An ultrathin sheet of W2Se3S (uniaxial strain of +3% parallel to the shortest primitive vector, no Poisson relaxation) was studied in Stillinger-Weber (force field), where its E(ε) − E(0) equals 10.53 meV/atom and its σ2D (uniaxial, tensile positive) equals 3.603 N/m.